Simulation summary

Mo1 Pt14 V1 in P4/mmm, #123, neutral vacancy on the Pt sublattice (v(Pt)) (site 1 of 5), 32-atom cell by GGA-PBEsol -> mean density of states in a window of roughly ±0.4 eV centred on EF 1.048 states/eV per atom, maximum atom-resolved spin moment 0.000 μ_B